Calculated properties

compound, method, remark, result
a single Cu adatom on Ag(111) under 3% of biaxial tension, transition-state theory on r2SCAN+rVV10, "not checked against measurements; only a scale, as the barrier is under 3 kT", site-to-site jump frequency per path along the easiest direction at 100 °C 1.8e+11 s⁻¹; site-to-site jump frequency per path along the easiest direction at 250 °C 3.6e+11 s⁻¹; site-to-site jump frequency per path along the easiest direction at 400 °C 5.4e+11 s⁻¹
a single Na adatom on Pt(100), transition-state theory on PBEsol with r2SCAN+rVV10's prefactor, the same calculation in r2SCAN+rVV10 missed its lab check on barriers, site-to-site jump frequency per path along the easiest direction at 25 °C 3.6e+09 s⁻¹; site-to-site jump frequency per path along the easiest direction at 100 °C 1.3e+10 s⁻¹; site-to-site jump frequency per path along the easiest direction at 250 °C 6e+10 s⁻¹
a single Hf adatom on W(110), transition-state theory on r2SCAN+rVV10, this method missed its lab check on barriers, site-to-site jump frequency per path along the easiest direction at 25 °C 1500 s⁻¹; site-to-site jump frequency per path along the easiest direction at 100 °C 96000 s⁻¹; site-to-site jump frequency per path along the easiest direction at 250 °C 1.1e+07 s⁻¹; site-to-site jump frequency per path along the easiest direction at 400 °C 1.4e+08 s⁻¹
S adatom on Mo(211), transition-state theory on r2SCAN+rVV10, "this method missed its lab check on barriers; the slab's magnetism may be an artefact; the prefactor is assumed, and may be tenfold off", site-to-site jump frequency per path along the easiest direction at 25 °C 2.3e+07 s⁻¹; site-to-site jump frequency per path along the easiest direction at 100 °C 3.6e+08 s⁻¹; site-to-site jump frequency per path along the easiest direction at 250 °C 8.8e+09 s⁻¹; site-to-site jump frequency per path along the easiest direction at 400 °C 5.5e+10 s⁻¹
single gold adatom on iridium (111) subjected to 3% in-plane biaxial compression, transition-state theory on PBEsol with r2SCAN+rVV10's prefactor, not checked against measurements, site-to-site jump frequency per path along the easiest direction at 25 °C 3.1e+09 s⁻¹; site-to-site jump frequency per path along the easiest direction at 100 °C 1e+10 s⁻¹; site-to-site jump frequency per path along the easiest direction at 250 °C 4e+10 s⁻¹